Computed values

We ran r²SCAN + Landauer transport on O at the asymmetric 33.6° grain boundary (-2 -13 5)/(-3 -3 2) (Σ33) in bcc Mo (energetically lowest configuration sampled, 2.86 solute atoms per square nanometre) (remark: this method missed its lab check on pure metals' clean boundaries) and found that its increase in resistance-area product over the clean boundary is 0.134 fΩ m², its specific resistance is 0.972 fΩ m², its mean electron reflectivity seen from the (-2 -13 5) grain is 54.5 %, its mean electron reflectivity seen from the (-3 -3 2) grain is 53.8 % and its Landauer–Büttiker conductance per unit area is 0.5568 ×10¹⁵ S/m².

When Ta-decorated Σ11 (113)[1-10] STGB of FCC Cu (substitutional at Cu site, 4.72 solute atoms/nm²) is calculated with LAK + Landauer transport (remark: the same calculation in r2SCAN missed its lab check on pure metals' clean boundaries; may not be converged), the increase in resistance-area product over the clean boundary is 0.87 fΩ m², the specific resistance is 0.937 fΩ m², the ⟨R⟩, average electron reflection probability is 51.5 % and the Landauer–Büttiker conductance per unit area is 0.5495 ×10¹⁵ S/m².

We ran r²SCAN + Landauer transport on the W dopant at a twin boundary on the (21-31) plane of hcp ruthenium (substitutional at Ru site, 1.07 solute atoms/nm²) (remark: this method missed its lab check on pure metals' clean boundaries; may not be converged) and found that its increase in resistance-area product over the clean boundary is 0.024 fΩ m², its specific resistance is 0.792 fΩ m², its ⟨R⟩, average electron reflection probability is 54.6 % and its Landauer–Büttiker conductance per unit area is 0.6895 ×10¹⁵ S/m².